Relaxed structures from a DFT study of interstitial F at the metastable form of the coincidence interface of C54 TiSi2(001) with N-terminated TiN(111)

They can include metastable forms and reference structures, such as a clean host or a free molecule. Learned potentials proposed many of the starting structures, and made any amorphous part.

A slab (FN76Si80Ti97), relaxed in r2SCAN with the first 59 atoms held:
254
Lattice="11.873 4.1324 0 2.3153 12.3972 0 0 0 33.23" pbc="T T F"
Ti 6.681 12.847 12.448
Ti 1.513 0.639 12.522
Ti 5.979 2.877 12.541
Ti 7.616 5.262 12.514
Ti 4.733 5.464 12.549
Ti 12.098 7.407 12.549
Ti 9.21 7.651 12.517
Ti 6.356 7.856 12.505
Ti 3.435 8.077 12.505
Ti 7.928 10.238 12.548
Ti 5.11 10.427 12.481
Ti 3.102 3.053 12.57
Ti 10.534 5.026 12.566
Ti 1.791 5.681 12.616
Ti 10.799 10.035 12.579
Ti 2.23 10.663 12.608
Ti 12.423 12.433 12.615
Ti 9.538 12.677 12.582
Ti 11.206 15.053 12.567
N 4.486 2.087 13.59
N 1.609 2.26 13.645
N 10.602 6.675 13.614
N 7.726 6.929 13.596
N 1.984 7.333 13.628
N 6.113 4.529 13.705
N 6.452 9.472 13.668
N 5.291 12.108 13.702
N 9.004 4.4 13.827
N 9.258 9.31 13.815
N 3.703 9.65 13.781
N 10.833 11.763 13.75
N 7.948 11.984 13.769
N 2.391 12.278 13.806
N 9.711 14.342 13.759
N 12.093 9.033 13.856
N 12.606 14.183 13.867
N 3.217 4.712 14.22
N 4.814 7.095 14.188
Si 4.128 8.533 15.147
Ti 4.155 11.219 15.131
Si 6.618 12.36 15.052
Ti 9.077 11.016 15.167
Si 8.97 5.514 15.3
Ti 6.744 7.011 15.324
Ti 11.276 15.274 15.314
Si 1.839 1.852 15.378
Ti 4.311 2.91 15.352
Si 6.627 4.293 15.409
Si 4.253 5.746 15.351
Ti 11.431 7.12 15.373
Si 9.136 8.355 15.383
Si 6.536 9.832 15.397
Si 11.361 12.067 15.446
Si 13.204 13.62 15.448
Si 9.004 14.188 15.393
Si 11.645 4.557 15.455
Ti 1.834 7.019 15.526
Si 11.561 9.672 15.485
Si 1.997 4.238 15.583
N 4.492 2.131 6.512
N 1.606 2.35 6.52
N 8.991 4.295 6.523
N 6.107 4.516 6.523
N 3.222 4.738 6.53
N 10.604 6.695 6.522
N 7.722 6.906 6.512
N 4.834 7.121 6.518
N 1.954 7.342 6.543
N 12.217 9.093 6.538
N 9.342 9.304 6.518
N 6.456 9.517 6.503
N 3.566 9.732 6.517
N 10.96 11.694 6.539
N 8.079 11.915 6.509
N 5.188 12.133 6.5
N 2.306 12.348 6.519
N 12.568 14.083 6.536
N 9.697 14.304 6.526
Ti 2.987 1.401 7.331
Ti 11.981 5.747 7.349
Ti 9.1 5.964 7.343
Ti 6.218 6.186 7.342
Ti 7.836 8.576 7.332
Ti 4.951 8.792 7.333
Ti 9.45 10.969 7.347
Ti 6.569 11.188 7.317
Ti 3.688 11.401 7.332
Ti 8.185 13.583 7.337
Ti 7.484 3.576 7.351
Ti 4.6 3.795 7.351
Ti 1.721 4.011 7.361
Ti 3.334 6.402 7.363
Ti 10.717 8.356 7.354
Ti 2.071 9.008 7.37
Ti 12.329 10.752 7.383
Ti 11.067 13.358 7.368
Ti 12.682 15.75 7.355
N 1.493 0.676 8.874
N 5.998 2.849 8.875
N 3.106 3.077 8.881
N 10.494 5.024 8.886
N 7.62 5.236 8.879
N 4.72 5.457 8.894
N 1.838 5.677 8.906
N 12.101 7.426 8.886
N 9.222 7.637 8.881
N 6.335 7.842 8.867
N 3.453 8.063 8.886
N 10.834 10.031 8.911
N 7.962 10.245 8.868
N 5.07 10.464 8.858
N 2.19 10.673 8.89
N 12.447 12.419 8.912
N 9.579 12.639 8.891
N 6.693 12.863 8.865
N 11.199 15.028 8.9
Ti 4.495 2.157 10.019
Ti 1.605 2.348 10.043
Ti 9 4.295 10.035
Ti 10.61 6.686 10.038
Ti 7.711 6.893 10.024
Ti 4.83 7.116 10.023
Ti 9.339 9.3 10.03
Ti 6.45 9.513 10.017
Ti 3.571 9.724 10.036
Ti 8.079 11.912 10.007
Ti 5.183 12.124 9.986
Ti 9.697 14.315 10.037
Ti 6.108 4.52 10.07
Ti 3.227 4.74 10.069
Ti 1.955 7.326 10.096
Ti 12.222 9.089 10.064
Ti 10.96 11.698 10.091
Ti 2.311 12.333 10.059
Ti 12.584 14.076 10.069
N 6.578 11.177 11.229
N 2.993 1.411 11.26
N 7.504 3.576 11.299
N 4.599 3.806 11.309
N 1.727 4.014 11.32
N 12.001 5.738 11.29
N 9.12 5.966 11.294
N 6.207 6.178 11.291
N 3.331 6.391 11.327
N 10.718 8.375 11.299
N 7.827 8.576 11.268
N 4.96 8.772 11.256
N 2.068 9.005 11.328
N 9.433 10.984 11.323
N 3.706 11.385 11.295
N 11.064 13.375 11.332
N 8.192 13.595 11.264
N 12.706 15.745 11.328
N 12.322 10.753 11.353
Ti 3.023 9.07 17.39
Ti 7.82 9.075 17.424
Si 7.786 11.816 17.408
Ti 10.167 13.201 17.43
Ti 5.478 13.254 17.375
Si 7.785 3.545 17.544
Ti 5.459 4.989 17.482
Ti 10.213 4.951 17.468
Si 7.91 6.368 17.545
Si 5.428 7.719 17.488
Si 10.206 10.434 17.529
Si 5.449 10.575 17.469
Si 3.001 11.789 17.481
Si 12.574 14.675 17.53
Si 0.789 2.259 17.62
Si 5.509 2.255 17.583
Si 3.118 3.59 17.593
Si 3.148 6.335 17.562
Si 10.185 7.655 17.582
Ti 12.629 9.086 17.647
Si 12.511 11.769 17.689
Si 3.134 2.196 19.646
Si 5.506 6.384 19.618
Si 3.032 7.733 19.631
Si 7.829 7.707 19.615
Ti 5.442 9.12 19.603
Si 3.11 10.476 19.619
Si 7.867 10.491 19.566
Si 10.156 11.817 19.627
Si 5.388 11.856 19.576
Ti 7.805 13.202 19.636
Si 10.208 14.602 19.639
Ti 0.72 0.797 19.68
Si 0.711 3.539 19.731
Si 5.432 3.573 19.677
Si 10.166 3.582 19.665
Ti 3.111 4.973 19.699
Ti 7.846 4.954 19.674
Si 10.262 6.326 19.662
Ti 10.224 9.08 19.685
Si 12.613 10.486 19.742
Ti 12.555 13.252 19.683
Ti 4.273 7.024 21.743
Si 6.67 8.399 21.709
Ti 6.629 11.159 21.692
Si 4.283 1.54 21.78
Ti 1.95 2.909 21.831
Ti 6.674 2.907 21.796
Si 9.052 4.253 21.808
Si 6.599 5.643 21.786
Si 1.896 5.675 21.817
Ti 9.03 7.023 21.766
Si 1.919 8.435 21.82
Si 11.394 8.381 21.849
Si 4.253 9.777 21.791
Si 8.962 9.779 21.761
Ti 11.351 11.141 21.813
Si 4.293 12.507 21.774
Si 9.051 12.549 21.782
Si 11.323 13.899 21.834
Ti 13.744 15.289 21.764
Si 4.325 4.317 21.881
Si 11.395 5.638 21.854
Si 4.296 8.327 23.834
Si 6.785 9.747 23.763
Si 6.692 12.496 23.828
Si 1.965 1.422 23.852
Si 11.342 4.261 23.897
Si 1.855 4.386 23.904
Si 8.958 5.627 23.894
Si 8.886 8.436 23.854
Si 11.5 9.681 23.898
Si 11.48 12.516 23.894
Si 8.765 13.846 23.922
Si 13.681 13.993 23.911
Si 6.659 4.45 23.953
Si 4.326 5.706 23.991
Ti 1.908 7.064 24.012
Ti 6.668 7.087 23.963
Ti 9.024 11.11 24.02
Ti 4.356 11.179 24.016
Ti 11.339 15.246 24.034
Ti 4.178 2.91 24.066
Ti 11.343 7.007 24.082
Si 10.116 9.191 25.729
Si 3.315 9.493 25.73
Si 5.673 8.927 25.757
Si 6.883 11.034 25.841
Si 10.078 13.106 25.753
Si 0.735 0.653 25.927
Si 1.851 2.922 25.901
Ti 6.446 2.995 25.927
Si 9.051 7.071 25.905
Ti 10.028 4.718 25.991
Ti 2.919 5.253 25.965
Ti 12.738 12.97 25.993
Ti 5.636 13.22 25.981
F 1.637 6.86 26.237
Si 4.015 3.11 26.833
Si 11.185 14.919 26.752

A slab (N76Si80Ti97, net moment 0.6 μB), relaxed in r2SCAN with the first 59 atoms held:
253
Lattice="11.873 4.1324 0 2.3153 12.3972 0 0 0 33.23" pbc="T T F"
Ti 6.681 12.847 12.448
Ti 1.513 0.639 12.522
Ti 5.979 2.877 12.541
Ti 7.616 5.262 12.514
Ti 4.733 5.464 12.549
Ti 12.098 7.407 12.549
Ti 9.21 7.651 12.517
Ti 6.356 7.856 12.505
Ti 3.435 8.077 12.505
Ti 7.928 10.238 12.548
Ti 5.11 10.427 12.481
Ti 3.102 3.053 12.57
Ti 10.534 5.026 12.566
Ti 1.791 5.681 12.616
Ti 10.799 10.035 12.579
Ti 2.23 10.663 12.608
Ti 12.423 12.433 12.615
Ti 9.538 12.677 12.582
Ti 11.206 15.053 12.567
N 4.486 2.087 13.59
N 1.609 2.26 13.645
N 10.602 6.675 13.614
N 7.726 6.929 13.596
N 1.984 7.333 13.628
N 6.113 4.529 13.705
N 6.452 9.472 13.668
N 5.291 12.108 13.702
N 9.004 4.4 13.827
N 9.258 9.31 13.815
N 3.703 9.65 13.781
N 10.833 11.763 13.75
N 7.948 11.984 13.769
N 2.391 12.278 13.806
N 9.711 14.342 13.759
N 12.093 9.033 13.856
N 12.606 14.183 13.867
N 3.217 4.712 14.22
N 4.814 7.095 14.188
Si 4.128 8.533 15.147
Ti 4.155 11.219 15.131
Si 6.618 12.36 15.052
Ti 9.077 11.016 15.167
Si 8.97 5.514 15.3
Ti 6.744 7.011 15.324
Ti 11.276 15.274 15.314
Si 1.839 1.852 15.378
Ti 4.311 2.91 15.352
Si 6.627 4.293 15.409
Si 4.253 5.746 15.351
Ti 11.431 7.12 15.373
Si 9.136 8.355 15.383
Si 6.536 9.832 15.397
Si 11.361 12.067 15.446
Si 13.204 13.62 15.448
Si 9.004 14.188 15.393
Si 11.645 4.557 15.455
Ti 1.834 7.019 15.526
Si 11.561 9.672 15.485
Si 1.997 4.238 15.583
N 4.492 2.131 6.512
N 1.606 2.35 6.52
N 8.991 4.295 6.523
N 6.107 4.516 6.523
N 3.222 4.738 6.53
N 10.604 6.695 6.522
N 7.722 6.906 6.512
N 4.834 7.121 6.518
N 1.954 7.342 6.543
N 12.217 9.093 6.538
N 9.342 9.304 6.518
N 6.456 9.517 6.503
N 3.566 9.732 6.517
N 10.96 11.694 6.539
N 8.079 11.915 6.509
N 5.188 12.133 6.5
N 2.307 12.348 6.519
N 12.568 14.083 6.536
N 9.697 14.304 6.526
Ti 2.987 1.401 7.331
Ti 11.981 5.747 7.349
Ti 9.1 5.964 7.343
Ti 6.218 6.186 7.342
Ti 7.836 8.576 7.332
Ti 4.951 8.792 7.333
Ti 9.45 10.969 7.347
Ti 6.569 11.188 7.317
Ti 3.688 11.401 7.332
Ti 8.185 13.583 7.337
Ti 7.484 3.576 7.351
Ti 4.6 3.795 7.351
Ti 1.721 4.011 7.361
Ti 3.334 6.403 7.363
Ti 10.717 8.356 7.354
Ti 2.071 9.008 7.37
Ti 12.33 10.752 7.383
Ti 11.067 13.358 7.368
Ti 12.682 15.75 7.355
N 1.493 0.676 8.874
N 5.998 2.849 8.875
N 3.106 3.077 8.881
N 10.495 5.024 8.886
N 7.62 5.236 8.879
N 4.72 5.457 8.894
N 1.838 5.677 8.906
N 12.101 7.426 8.885
N 9.222 7.636 8.881
N 6.335 7.842 8.867
N 3.453 8.063 8.886
N 10.834 10.031 8.91
N 7.962 10.245 8.867
N 5.07 10.464 8.858
N 2.19 10.673 8.89
N 12.447 12.419 8.912
N 9.58 12.639 8.891
N 6.693 12.863 8.865
N 11.199 15.027 8.9
Ti 4.495 2.158 10.019
Ti 1.605 2.348 10.042
Ti 9 4.295 10.035
Ti 10.61 6.686 10.038
Ti 7.712 6.893 10.023
Ti 4.83 7.116 10.023
Ti 9.339 9.3 10.03
Ti 6.451 9.513 10.017
Ti 3.571 9.724 10.036
Ti 8.079 11.912 10.008
Ti 5.183 12.124 9.986
Ti 9.698 14.315 10.037
Ti 6.108 4.52 10.07
Ti 3.227 4.74 10.069
Ti 1.956 7.326 10.096
Ti 12.222 9.089 10.064
Ti 10.96 11.697 10.091
Ti 2.312 12.333 10.059
Ti 12.584 14.076 10.069
N 6.578 11.177 11.229
N 2.993 1.411 11.26
N 7.504 3.576 11.299
N 4.599 3.806 11.309
N 1.727 4.014 11.32
N 12.001 5.738 11.29
N 9.12 5.966 11.294
N 6.207 6.178 11.291
N 3.331 6.391 11.327
N 10.718 8.375 11.299
N 7.827 8.576 11.268
N 4.96 8.772 11.256
N 2.068 9.005 11.328
N 9.433 10.984 11.323
N 3.706 11.385 11.295
N 11.064 13.375 11.332
N 8.193 13.595 11.264
N 12.706 15.745 11.328
N 12.322 10.753 11.353
Ti 3.023 9.075 17.386
Ti 7.82 9.076 17.426
Si 7.787 11.817 17.41
Ti 10.168 13.202 17.436
Ti 5.478 13.255 17.378
Si 7.784 3.541 17.544
Ti 5.459 4.986 17.478
Ti 10.214 4.953 17.469
Si 7.91 6.369 17.541
Si 5.428 7.724 17.477
Si 10.207 10.433 17.533
Si 5.449 10.579 17.469
Si 3 11.796 17.482
Si 12.574 14.679 17.529
Si 0.791 2.262 17.628
Si 5.509 2.25 17.581
Si 3.115 3.587 17.592
Si 3.146 6.335 17.556
Si 10.186 7.657 17.587
Ti 12.629 9.086 17.649
Si 12.511 11.769 17.693
Si 5.511 6.382 19.594
Si 3.022 7.743 19.613
Si 7.834 7.706 19.612
Ti 5.441 9.121 19.595
Si 3.097 10.484 19.61
Si 7.87 10.493 19.569
Si 10.155 11.815 19.637
Si 5.387 11.859 19.579
Ti 7.805 13.203 19.637
Ti 0.721 0.798 19.691
Si 3.13 2.198 19.652
Si 0.699 3.54 19.745
Si 5.444 3.567 19.673
Si 10.164 3.581 19.669
Ti 3.112 4.974 19.69
Ti 7.854 4.954 19.667
Si 10.268 6.327 19.667
Ti 10.221 9.08 19.696
Si 12.603 10.487 19.747
Ti 12.546 13.257 19.686
Si 10.216 14.605 19.655
Ti 4.271 7.016 21.69
Si 6.673 8.407 21.702
Ti 6.622 11.154 21.698
Si 4.28 1.53 21.78
Ti 1.946 2.91 21.844
Ti 6.668 2.899 21.813
Si 9.054 4.255 21.809
Si 1.887 5.662 21.806
Si 6.604 5.651 21.757
Ti 9.032 7.034 21.765
Si 1.914 8.441 21.807
Si 4.245 9.81 21.764
Si 8.969 9.791 21.78
Ti 11.355 11.15 21.834
Si 4.29 12.504 21.797
Si 9.051 12.55 21.791
Ti 13.747 15.294 21.775
Si 4.323 4.3 21.852
Si 11.4 5.651 21.871
Si 11.397 8.419 21.888
Si 11.317 13.881 21.87
Si 4.362 8.358 23.714
Si 6.785 9.738 23.781
Si 6.639 12.47 23.822
Si 1.966 1.419 23.862
Si 11.368 4.255 23.917
Si 1.873 4.436 23.94
Si 6.689 4.491 23.899
Si 4.346 5.708 23.891
Si 8.993 5.655 23.891
Ti 1.969 7.085 23.949
Ti 6.689 7.085 23.946
Si 8.9 8.442 23.86
Si 8.71 13.802 23.938
Si 13.704 13.992 23.926
Ti 4.161 2.92 24.046
Si 11.574 9.747 23.982
Ti 8.984 11.117 24.042
Si 11.506 12.45 23.969
Ti 11.379 7.026 24.111
Ti 4.337 11.14 24.053
Ti 11.36 15.257 24.052
Si 3.201 8.794 25.699
Si 10.116 9.209 25.734
Ti 6.396 3.058 25.848
Si 5.637 8.823 25.753
Si 10.063 13.17 25.767
Si 0.735 0.855 25.923
Si 1.894 3.046 25.93
Ti 3.09 5.353 25.95
Si 9.059 7.09 25.917
Si 6.664 10.977 25.875
Ti 10.039 4.745 25.986
Ti 5.675 13.288 25.969
Ti 12.633 13.263 26.028
Si 4.049 3.179 26.847
Si 11.052 15.072 26.794

A slab (N76Si80Ti97, net moment 1.4 μB), relaxed in r2SCAN with the first 59 atoms held:
253
Lattice="11.873 4.1324 0 2.3153 12.3972 0 0 0 33.23" pbc="T T F"
Ti 6.681 12.847 12.448
Ti 1.513 0.639 12.522
Ti 5.979 2.877 12.541
Ti 7.616 5.262 12.514
Ti 4.733 5.464 12.549
Ti 12.098 7.407 12.549
Ti 9.21 7.651 12.517
Ti 6.356 7.856 12.505
Ti 3.435 8.077 12.505
Ti 7.928 10.238 12.548
Ti 5.11 10.427 12.481
Ti 3.102 3.053 12.57
Ti 10.534 5.026 12.566
Ti 1.791 5.681 12.616
Ti 10.799 10.035 12.579
Ti 2.23 10.663 12.608
Ti 12.423 12.433 12.615
Ti 9.538 12.677 12.582
Ti 11.206 15.053 12.567
N 4.486 2.087 13.59
N 1.609 2.26 13.645
N 10.602 6.675 13.614
N 7.726 6.929 13.596
N 1.984 7.333 13.628
N 6.113 4.529 13.705
N 6.452 9.472 13.668
N 5.291 12.108 13.702
N 9.004 4.4 13.827
N 9.258 9.31 13.815
N 3.703 9.65 13.781
N 10.833 11.763 13.75
N 7.948 11.984 13.769
N 2.391 12.278 13.806
N 9.711 14.342 13.759
N 12.093 9.033 13.856
N 12.606 14.183 13.867
N 3.217 4.712 14.22
N 4.814 7.095 14.188
Si 4.128 8.533 15.147
Ti 4.155 11.219 15.131
Si 6.618 12.36 15.052
Ti 9.077 11.016 15.167
Si 8.97 5.514 15.3
Ti 6.744 7.011 15.324
Ti 11.276 15.274 15.314
Si 1.839 1.852 15.378
Ti 4.311 2.91 15.352
Si 6.627 4.293 15.409
Si 4.253 5.746 15.351
Ti 11.431 7.12 15.373
Si 9.136 8.355 15.383
Si 6.536 9.832 15.397
Si 11.361 12.067 15.446
Si 13.204 13.62 15.448
Si 9.004 14.188 15.393
Si 11.645 4.557 15.455
Ti 1.834 7.019 15.526
Si 11.561 9.672 15.485
Si 1.997 4.238 15.583
N 4.492 2.131 6.512
N 1.606 2.35 6.519
N 8.991 4.295 6.523
N 6.107 4.516 6.523
N 3.222 4.738 6.53
N 10.604 6.695 6.522
N 7.722 6.906 6.512
N 4.834 7.121 6.518
N 1.954 7.342 6.543
N 12.217 9.093 6.538
N 9.342 9.304 6.518
N 6.456 9.517 6.503
N 3.566 9.732 6.517
N 10.96 11.694 6.539
N 8.079 11.915 6.509
N 5.188 12.133 6.5
N 2.306 12.348 6.519
N 12.568 14.083 6.536
N 9.697 14.304 6.526
Ti 2.987 1.401 7.331
Ti 11.981 5.747 7.349
Ti 9.1 5.964 7.343
Ti 6.218 6.186 7.342
Ti 7.836 8.576 7.332
Ti 4.951 8.792 7.333
Ti 9.45 10.969 7.347
Ti 6.569 11.188 7.317
Ti 3.688 11.401 7.332
Ti 8.185 13.583 7.337
Ti 7.484 3.576 7.351
Ti 4.6 3.795 7.351
Ti 1.721 4.011 7.361
Ti 3.334 6.402 7.363
Ti 10.717 8.356 7.354
Ti 2.071 9.008 7.37
Ti 12.329 10.752 7.383
Ti 11.067 13.358 7.368
Ti 12.682 15.75 7.355
N 1.493 0.676 8.874
N 5.998 2.849 8.875
N 3.106 3.077 8.881
N 10.494 5.024 8.886
N 7.62 5.236 8.879
N 4.72 5.457 8.894
N 1.838 5.677 8.906
N 12.101 7.426 8.885
N 9.222 7.637 8.881
N 6.335 7.842 8.867
N 3.453 8.063 8.886
N 10.834 10.031 8.911
N 7.962 10.245 8.867
N 5.07 10.464 8.858
N 2.19 10.673 8.89
N 12.447 12.419 8.912
N 9.579 12.639 8.891
N 6.693 12.863 8.865
N 11.2 15.027 8.9
Ti 4.495 2.157 10.019
Ti 1.605 2.348 10.042
Ti 9 4.295 10.035
Ti 10.609 6.686 10.037
Ti 7.711 6.892 10.024
Ti 4.83 7.116 10.024
Ti 9.339 9.3 10.03
Ti 6.451 9.513 10.016
Ti 3.571 9.724 10.036
Ti 8.079 11.912 10.008
Ti 5.183 12.124 9.986
Ti 9.697 14.316 10.037
Ti 6.108 4.52 10.07
Ti 3.227 4.74 10.069
Ti 1.956 7.326 10.096
Ti 12.222 9.088 10.064
Ti 10.96 11.698 10.091
Ti 2.311 12.333 10.059
Ti 12.584 14.077 10.069
N 6.578 11.177 11.229
N 2.992 1.41 11.26
N 7.504 3.576 11.299
N 4.599 3.806 11.309
N 1.727 4.014 11.32
N 12.001 5.738 11.29
N 9.12 5.966 11.294
N 6.206 6.177 11.291
N 3.331 6.391 11.327
N 10.718 8.375 11.299
N 7.827 8.577 11.267
N 4.96 8.772 11.256
N 2.068 9.005 11.328
N 9.433 10.984 11.322
N 3.706 11.385 11.295
N 11.063 13.375 11.332
N 8.192 13.595 11.264
N 12.706 15.745 11.328
N 12.322 10.753 11.353
Ti 3.024 9.068 17.385
Ti 7.815 9.071 17.426
Si 7.787 11.812 17.412
Ti 10.168 13.2 17.44
Ti 5.481 13.254 17.366
Ti 5.461 4.99 17.491
Ti 10.213 4.957 17.468
Si 5.428 7.712 17.497
Si 10.206 10.425 17.542
Si 5.447 10.575 17.463
Si 3.001 11.788 17.477
Si 12.574 14.682 17.525
Si 0.788 2.267 17.614
Si 5.513 2.251 17.582
Si 7.79 3.548 17.553
Si 3.12 3.587 17.586
Si 3.15 6.339 17.562
Si 7.911 6.375 17.558
Si 10.181 7.659 17.589
Ti 12.629 9.088 17.642
Si 12.511 11.767 17.686
Si 3.148 2.184 19.624
Si 3.039 7.732 19.632
Si 7.818 7.706 19.634
Ti 5.451 9.126 19.592
Si 3.108 10.476 19.608
Si 7.867 10.487 19.567
Si 5.397 11.861 19.565
Ti 7.812 13.202 19.641
Ti 0.723 0.803 19.661
Si 0.679 3.548 19.723
Si 5.449 3.564 19.68
Si 10.165 3.585 19.663
Ti 3.117 4.963 19.684
Ti 7.841 4.955 19.684
Si 10.257 6.326 19.677
Si 5.516 6.387 19.654
Ti 10.215 9.071 19.713
Si 12.595 10.489 19.733
Si 10.151 11.809 19.652
Ti 12.547 13.255 19.67
Si 10.209 14.605 19.666
Si 6.653 8.405 21.735
Ti 6.618 11.142 21.686
Si 4.298 1.531 21.787
Ti 1.939 2.869 21.761
Ti 6.677 2.915 21.835
Si 9.071 4.258 21.813
Si 6.606 5.605 21.832
Si 1.887 5.665 21.755
Ti 9.03 7.017 21.782
Ti 4.259 7.053 21.792
Si 1.917 8.477 21.789
Si 4.236 9.779 21.755
Si 8.954 9.788 21.798
Ti 11.359 11.13 21.843
Si 4.276 12.505 21.751
Si 9.042 12.548 21.82
Si 11.323 13.878 21.846
Ti 13.754 15.308 21.752
Si 4.335 4.311 21.869
Si 11.4 5.628 21.865
Si 11.39 8.394 21.915
Si 2.068 1.438 23.803
Si 1.875 4.287 23.754
Si 6.681 9.731 23.837
Si 6.673 12.446 23.79
Si 11.246 4.269 23.921
Si 4.162 5.709 23.949
Ti 6.645 7.045 23.915
Ti 1.915 7.068 23.875
Si 4.144 8.508 23.912
Si 8.817 8.474 23.874
Si 1.92 9.881 23.93
Si 11.56 12.488 23.909
Si 9.086 5.573 23.951
Ti 4.297 11.208 23.99
Si 8.767 13.865 23.962
Ti 4.215 2.947 24.054
Si 6.824 4.431 24.15
Ti 11.397 7.009 24.136
Si 11.595 9.734 24.053
Ti 8.994 11.123 24.07
Ti 11.302 15.206 24.074
Si 0.8 0.692 25.733
Si 10.14 12.958 25.729
Si 8.889 7.04 25.843
Si 5.605 8.412 25.846
Si 10.077 9.134 25.753
Si 1.862 2.833 25.91
Ti 2.428 5.273 25.897
Si 6.272 10.765 25.914
Ti 5.787 13.24 25.92
Ti 12.878 13.036 25.993
Ti 6.483 2.853 26.113
Ti 5.359 5.443 26.093
Si 3.364 7.592 26.199
Si 4.058 3.334 26.741
Si 11.201 14.788 26.75
